Calculations on rock-salt SrO (Fm-3m) with HSE06 with spin-orbit coupling where it matters, at 300 K yield an electron density-of-states effective mass (HSE06) of 1.19 m_0.

Calculations on ScGaO3 (P63cm) with HSE06 with spin-orbit coupling where it matters, at 300 K yield an electron density-of-states effective mass (HSE06) of 0.43 m_0.

With HSE06 with spin-orbit coupling where it matters, at 300 K, we obtain for Mg2ZnO3 (P-3m1) an electron density-of-states effective mass (HSE06) of 0.33 m_0.

Calculations on ZnBeGe2N4 (Pmn21) with HSE06 with spin-orbit coupling where it matters, at 300 K yield an electron density-of-states effective mass (HSE06) of 0.28 m_0.

Calculations on YVO4 (I41/amd) with HSE06 with spin-orbit coupling where it matters, at 300 K yield an electron density-of-states effective mass (HSE06) of 1.14 m_0.

With HSE06 with spin-orbit coupling where it matters, at 300 K, we obtain for Sr2AlNbO6 (Fm-3m) an electron density-of-states effective mass (HSE06) of 2.05 m_0.

With HSE06 with spin-orbit coupling where it matters, at 300 K, we obtain for tetragonal Sr2ZnMoO6 an electron density-of-states effective mass (HSE06) of 3.34 m_0.

With HSE06 with spin-orbit coupling where it matters, at 300 K, we obtain for α-quartz-type GaAsO4 (P3121) an electron density-of-states effective mass (HSE06) of 0.43 m_0.